First-principles data

HSE06 gives UWB4 [Cmmm] a near-Fermi-level density of states (DOS, window half-width ≈ 0.4 eV) of 0.261 states/eV per atom and a spin polarisation near the Fermi level of -8.98 %.